Si: silicon with 1 As and 2 C added, and 2 Si removed, structure 5c11dc | DFT-r2SCAN | E − E_initial: -0.37 eV